{"compound": "ZnPtO3", "space_group": "R-3", "method": "phonons at Γ and the response to a field (r2SCAN+rVV10)", "static permittivity entered in the AMSET transport calculation": 12.5, "effective PO phonon energy ħω_PO [meV]": 45}
{"compound": "K2ZrSe3", "space_group": "Cmc21, #36", "method": "phonons at Γ and the response to a field (r2SCAN)", "static permittivity entered in the AMSET transport calculation": 9.5, "effective PO phonon energy ħω_PO [meV]": 21}
{"compound": "Cu3TaTe2Se2", "space_group": "Cmm2, #35", "method": "phonons at Γ and the response to a field (r2SCAN+rVV10)", "static permittivity entered in the AMSET transport calculation": 8.1, "effective PO phonon energy ħω_PO [meV]": 24}
{"compound": "Zn2TeS", "space_group": "R3m, #160", "method": "phonons at Γ and the response to a field (r2SCAN+rVV10)", "static permittivity entered in the AMSET transport calculation": 10.1, "effective PO phonon energy ħω_PO [meV]": 33}